Simulation summary

According to r²SCAN, an O atom (bonded to 3 Ga and 1 Zn; 2.69 Å from the defect) at an O vacancy (charge 0; the missing O was bonded to 2 Ga and 1 Zn; nearest metals Ga at 1.4 Å, Ga at 1.5 Å, Zn at 2.1 Å, Zn at 3.1 Å and Ga at 3.1 Å) in amorphous Ga-Zn oxide (Ga:Zn = 2:1) (remark: such values missed their lab check; a learned potential made the glass) has a ¹⁷O QCC (C_Q) of 3.18 MHz and an electric field gradient asymmetry parameter of 0.69.
At the LAK on r2SCAN geometries level, an O atom (bonded to 1 In and 2 Ga at 1.85 to 2.21 Å) in non-crystalline In–Ga–Zn oxide with [In]:[Ga]:[Zn] = 2:3:1 (quenched structure 8, no defects) (remark: such values missed their lab check; a learned potential made the glass) shows a ¹⁷O QCC (C_Q) of 3.84 MHz.
According to r2SCAN with semicore states, an O atom (bonded to 3 Ga at 1.86 to 1.91 Å) (the lower in coupling of 2 such) in amorphous oxide of In and Ga in the atomic ratio 1:5 (quenched structure 8, no defects) (remark: such values missed their lab check; a learned potential made the glass) has a ¹⁷O QCC (C_Q) of 5.15 MHz.
At the HSE06 on r2SCAN geometries level, an O atom (bonded to 4 In; 2.71 Å from the defect) at an O vacancy holding two H (charge 0; as two H on metals; the missing O was bonded to 4 In; nearest metals In at 2.1 Å, In at 2.3 Å, In at 2.4 Å, In at 2.8 Å and Zn at 3.7 Å) in amorphous In-Zn oxide (In:Zn = 2:1) (remark: such values missed their lab check; a learned potential made the glass) shows a ¹⁷O QCC (C_Q) of -2.23 MHz.